DFT results

DFT-PBEsol run on AgAlSe2 (silver aluminum selenide) in P3m1, -1.5% equibiaxial strain in (0001), other strain components zero finished: computed direct band gap = 1.024 eV [experiment: unstrained AgAlSe2 (chalcopyrite, I-42d): band gap 2.55 eV]
DFT-r2SCAN run on AgAlSTe in Cc finished: ΔH_f = -0.7 eV/atom
PET-MAD-S 1.6 (machine-learned potential) run on GaAl2B2P5 in R3m finished: C44 = 60.48 GPa, Hill-averaged Poisson ratio = 0.229, Vickers hardness (empirical model) = 10.36 GPa, longitudinal sound speed in the polycrystalline material = 8.104 km/s, transverse acoustic velocity v_T in polycrystalline form = 4.806 km/s, Debye temperature from elastic constants = 619.0 K
DFT (LDA) run on MnPd2Pb in Fm-3m finished: N(E) within ~0.2 eV of E_F = 0.566 states/eV per atom, mean carrier speed at the Fermi energy = 5.420 10⁵ m/s, spin polarization ratio near the Fermi energy = -6.91 %, highest spin moment of any atom = 3.936 μB
DFT-HSE06 run on PdAg3 in Pm-3m (remark: doubtful: it includes the strain energy of another functional's geometry) finished: ΔH_f = -0.1 eV/atom
r²SCAN+D4 run on RbSrBi in P4/nmm finished: computed energy gap = 1.2 eV
DFT-PBEsol run on V2N (divanadium nitride) in Pnnm finished: Debye temperature from elastic constants = 777.7 K
r²SCAN+rVV10 run on WReTeSe3 in Pmn21 finished: N(E) within ~0.4 eV of E_F = 0.386 states/eV per atom, maximum zone-centre vibrational frequency of the computational cell = 272.4 cm-1